[HSE06 on r2SCAN geometries] low-density amorphous structure of InGaZnO4 at 4.75 grams per cubic centimetre, O atom (bonded to 2 In and 1 Ga; 3.57 Å from the defect) at an O vacancy (charge 0; the missing O was bonded to 3 In; nearest metals In at 1.8 Å, In at 1.9 Å, In at 2.3 Å, Ga at 3.2 Å and Zn at 3.6 Å) (remark: such values missed their lab check; a learned potential made the glass): quadrupole coupling C_Q of ¹⁷O = 5.44 MHz